According to PBEsol on rescaled r²SCAN geometries, decohesion at a (111) layer of calcium atoms substituting for iridium in cubic Ir (space group Fm-3m, No. 225) (3.91 Ca atoms/nm² (1 per 4 primitive surface cells), charge-neutral supercell, cleaved between atomic layers 2.22 Å apart) (remark: the same calculation in r2SCAN missed its lab check) has a change in relaxed work of separation per Ca atom (bulk-to-surface segregation energy, negative if embrittling) of -2.13 eV and a change in relaxed work of separation ΔW_sep/W_sep,0 relative to the pure crystal of -25.2 %.

According to r2SCAN meta-GGA, an O atom (bonded to 4 Zn; 3.01 Å from the defect) at interstitial H (charge -1; as H on metal; nearest metals Zn at 1.6 Å, Zn at 1.6 Å, Zn at 2.6 Å, Zn at 2.7 Å and Zn at 2.9 Å) in a-InZnO (In:Zn = 1:5) (remark: such values missed their lab check; a learned potential made the glass; the structure isn't a minimum in HSE06; usually not the lowest form at this charge; includes a lasting rearrangement of the glass) has a C_Q (e²qQ/h) of ¹⁷O of 3.33 MHz and an asymmetry parameter of the nuclear quadrupole interaction of 0.54.

At the r²SCAN with half a core hole level, an O atom (neighbours Ga at 1.85 Å (which has 4 O), Zn at 1.95 Å (4 O), In at 2.16 Å (5 O)) in amorphous indium gallium zinc oxide with an atomic ratio of In:Ga:Zn = 3:2:1 (defect-free, melt-quenched sample 1, broadened by 1 eV, energy scale aligned to the experimental peak of ZnO) (remark: such values missed their lab check; a learned potential made the glass) shows an oxygen K-edge photoabsorption onset (defined by σ reaching 0.25 Mb) of 531.40 eV, a center of mass of the O K-edge XAS spectrum between 528 and 548 eV of 538.74 eV, an O K-edge NEXAFS peak position (1st of 3) of 534.2 eV, an O K-edge absorption peak energy (2nd of 3 peaks) of 538.0 eV and an O K-edge XAS peak energy E_peak (3rd of 3) of 544.9 eV.

According to r²SCAN+rVV10, Ca,Nb co-doped antipolar orthorhombic Pbca HfO2 with 3.12% Ca and 6.25% Nb on the cation sites (stress-free, Hf29Nb2CaO64 SQS supercell, one configuration) has a mean Bader charge on Nb atoms of 2.88 e, a mean Bader charge on Hf atoms of 2.73 e, a mean Bader charge on Ca atoms of 1.58 e and a mean Bader charge on O atoms of -1.35 e.

According to LDA on r²SCAN+rVV10 geometries, the 180° polarization domain wall on the (010) plane of orthorhombic HfO2 (space group No. 29, Pca2_1) (at +2% equibiaxial strain across the polar axis, tetragonal pattern retained and polar layers in register) (remark: not checked against measurements; may be far too low, as this method favours a form midway through the step) has a domain-wall migration barrier for a one-step shift of the whole wall, with O staying in its cation tetrahedron of 142.7 mJ/m².

At the rev-vdW-DF2//r²SCAN+rVV10 level, the reaction N-H* + SiCl4 → N-SiCl3* + HCl (first ligand exchange) on β-Si3N4(0001) with 6.0 NH2 and 6.0 NH per nm² (1.50 nm² cell) (remark: r2SCAN+rVV10 missed its lab check on barriers; a lower path may exist) shows a ΔE‡ measured from the infinitely separated reactants of -0.08 eV and a reverse barrier (from the adsorbed state) of 0.28 eV.

According to r2SCAN meta-GGA, C diffusion along the symmetric tilt grain boundary of hcp Ru with boundary plane (10-13) and tilt axis [1-210] (remark: this method missed its lab check) has a ΔE for moving the solute from its most stable bulk Ru site to the segregation site (negative = downhill) of -1.33 eV.

At the rev-vdW-DF2 level, Si(CH3)2(N(C(CH3)(NCH3))(CH3))* on Co(0001) shows an adsorbate net charge from Bader charge analysis of -0.08 e, a work function change upon adsorption at one adsorbate per 0.85 nm² of -1.83 eV and a highest unscaled harmonic adsorbate frequency ω_max of 3082 cm-1.

According to HSE06 ΔSCF on r²SCAN+rVV10 geometries, a Si atom (in ClH2OSi; bonded to H, O and Cl, and to O of the surface) of the adsorbed product of the step O-SiHCl2* + H2O → O-SiHCl(OH)* + HCl (earlier: SiHCl3 binds at O-H and loses Cl as HCl) on OH-terminated amorphous InGaZnO4 (6.9 OH nm⁻²) (coverage 0.86 × 10¹⁴ cm⁻²) (remark: not checked against measurements; one small patch, and a learned potential made the glass; the surface is metastable, as it has a lower form; the product may have lower forms) has a Si 2p3/2 core-electron binding energy shift (ΔCEBE) from Si attached to H and 3 Cl in gaseous SiHCl3 of -2.64 eV.

At the ωB97X-D3(BJ) level, the prereaction complex for gas-phase formation of Ta(CH3)2Cl2I and CH4 from Ta(CH3)3Cl2 and HI by protonolysis (calculated as a singlet) shows a S_rel (298 K, 1 bar, separated reactants as zero) of -106.8 J/(mol K) and an overall charge on the first reactant's atoms by Hirshfeld (stockholder) partitioning of -0.03 e.

At the binary-encounter-Bethe (BEB) theory on G0W0 levels//ωB97X-D3(BJ) level, gaseous SiMe3F (name: fluorotrimethylsilane) (remark: this method missed its lab check) shows a peak electron-impact total ionization cross section (TICS) of 13.3 Å².

According to r²SCAN+rVV10, Co_3 on clean Si(100)-p(2×2) with buckled dimers (most stable cluster geometry obtained, surface reaction not included) (remark: this method missed its lab check; an atom lies within the surface; includes a change of depth between the clusters; the intact adatom is only metastable; rests on an intact structure that is metastable against reacting with the surface; the flat form isn't level) has a reaction energy for cluster(N) → cluster(N−1) + isolated adatom, all adsorbed of 0.40 eV.

At the r²SCAN ΔSCF on r²SCAN+rVV10 geometries level, a C atom (in C6H18MoN3; bonded to 3 H and N; one of 6 alike) of the adsorbed product of the step O-H* + Mo(NMe2)4 → O-Mo(NMe2)3* + HNMe2 on hydroxylated α-cristobalite SiO2(101) (single silanols, 4.9 OH/nm²) (coverage 0.61 × 10¹⁴ cm⁻²) (remark: its lab check passed, but had no case like this; the product may have lower forms) shows a C 1s binding energy (referenced to the vacuum level of the adsorbate-free surface, calibrated to one measured line) of 290.95 eV.

According to HSE06 on r²SCAN+rVV10 geometries, polar orthorhombic (Pca21) Hf0.5Zr0.5O2 with Sc on 12.5% of the cation sites and compensating vacancies on 3.12% of the O sites (clamped to the polar phase's (001) plane at -2% biaxial strain, in its own lowest orientation, one quasi-random Hf14Zr14Sc4O62 cell) (remark: not checked against measurements; the polar phase is strongly distorted) has an energy relative to the polar orthorhombic Pca2_1 film of -28.0 meV per formula unit.

At the r²SCAN on r²SCAN+rVV10 geometries level, the reaction Si-O + HCl → Si-Cl + H-O of one molecule with one Si-O bond in amorphous Si44O66 cell representing SiOₓ at x = 1.5 (for a single 1.66 Å bond selected for its low transition-state energy, attacked Si coordinated by 2 O and 2 Si, leaving O by 2 Si, Si–O–Si angle 145°) (remark: not checked against measurements; the glass is a bond-switching model) shows an initial-state energy (molecule next to the bond) referenced to the free gas and the bare glass of -0.14 eV.

According to DD-PBE0 on HSE06 geometries, the (H_i + Hf_Ge) complex in quartz-type GeO2 (charge 0, spin 1/2, about C1 symmetry, nucleus: O with 1 Ge at 1.72 Å and 1 Hf at 1.93 Å, 3.38 Å from the atom with the most spin) (remark: this charge is never the stable one) has a ¹⁷O hyperfine coupling (A_xx + A_yy + A_zz)/3 of -20.1 MHz, a ¹⁷O dipolar hyperfine coupling T (A∥ = a_iso + 2T) of -1.35 MHz, a ¹⁷O quadrupolar coupling constant C_Q of -5.55 MHz and an atomic spin population (Voronoi partitioning) of 0.025 electrons.

According to DD-r²SCAN, the (Ti_Al + Si_Al) complex in wurtzite AlN (space group P6_3mc, No. 186) (lowest formation energy configuration for each q) (remark: not checked against measurements) has a lowest principal value of the force dipole tensor at defect charge q = +1, Fermi level at the top of the valence band (positive when it dilates the crystal) of -1.2 eV, a second-largest principal value of the elastic dipole tensor P_ij at q = +1 with the Fermi level at the valence band edge (positive sign for expansion) of 1.9 eV and a largest eigenvalue of the defect force-dipole tensor at charge +1, with the Fermi level at the valence band edge (positive when the defect expands the lattice) of 4.5 eV.

According to rev-vdW-DF2, the reaction CH3C(C)O* → CH3CC* + O* on Si-terminated MnP-type RhSi(011) (axes b < a < c) precovered with 15.2 Si per nm² (supercell area of 1.58 nm²) (remark: not checked against measurements; the surface itself rearranges) has a surface reaction energy ΔE, each adsorbate in its own cell of -0.66 eV.

At the PBEsol on r²SCAN+rVV10 geometries level, perovskite BaTiO3 with 1 Na for Ba and 1 F for O in 8 formula units (lowest arrangement found, stress-free, space group P1, pseudocubic axes a ≤ b ≤ c) (remark: this method missed its lab check; functionals give different space groups) shows an ε_∞ along a of 6.12, a high-frequency relative permittivity ε_∞ in the b direction of 5.76 and a high-frequency relative permittivity parallel to the c axis of 5.41.

At the rev-vdW-DF2 level, adsorbed atomic H on Al-terminated Al3Ta(110) precovered with 2.9 × 10¹⁴ I atoms/cm² (supercell area of 1.4 nm²) shows a shortest H-Ta distance (adsorbate H, surface Ta) of 1.79 Å.

According to r²SCAN on r²SCAN+rVV10 geometries, a Cl atom (bonded to W, and to Mo of the surface; one of 2 alike) of intact adsorbed WCl5 on bare Mo(110) (coverage 0.89 per nm²) (remark: at best metastable, as a reacted form is lower) has a ground-state Bader charge of Cl of -0.58 e, a Bader atomic charge q(Cl) in the core-hole final state, hole charge counted of -0.06 e and a Bader electrons gained by the adsorbate upon core-hole creation (overestimates the charge transfer) of 0.69.

At the r²SCAN+rVV10 level, a 5-atom W cluster on bare rutile TiO2(110) (lowest form found, unreacted with the surface) (remark: this method missed its lab check; rests on an intact structure that is metastable against reacting with the surface; the program warned about an electronic state; depends on the slab's thickness) shows an average adatom–adatom binding energy per atom of the cluster, isolated-adatom reference (positive = attractive) of 1.91 eV, a reaction energy for cluster(N) → cluster(N−1) + isolated adatom, all adsorbed of 3.11 eV and a splitting energy into 3-atom + 2-atom adsorbed clusters of 4.39 eV.

According to r2SCAN meta-GGA, the (La_Hf + F_O) complex in ordered Hf0.5Zr0.5O2 (space group Pc, No. 7) (polar orthorhombic phase, alternating Hf/Zr (001) layers, charge state -2, O site coordinated by 2 Zr (2.04–2.16 Å) and 1 Hf (2.13 Å)) has an atoms-in-molecules (AIM) charge of one zirconium atom 2.8 Å from the defect's center of 2.19 e, an atoms-in-molecules (AIM) charge of one oxygen atom 3.2 Å from the defect's center of -1.33 e, an average Bader charge of 2 O atoms 3.3 Å from the defect center of -1.35 e, an atoms-in-molecules (AIM) charge of one oxygen atom 3.4 Å from the defect's center of -1.34 e, an atoms-in-molecules (AIM) charge of one oxygen atom 3.5 Å from the defect's center of -1.33 e and an average Bader charge of 2 O atoms 3.7 Å from the defect center of -1.33 e.

At the HSE06 ΔSCF on r²SCAN+rVV10 geometries level, a surface In atom (bonded to 5 O, and to Cl of the adsorbate; 0.9 Å below the adsorbate-free surface's top heavy atom) beside intact adsorbed HfCl4 on clean bixbyite In2O3(111) surface (coverage 0.56 × 10¹⁴ cm⁻²) (remark: its lab check passed, but had no case like this; partly dissociated, with a bond stretched by over 18%; at best metastable, as a reacted form is lower) shows a ΔBE(In 3d5/2) vs. the substrate peak of 0.21 eV.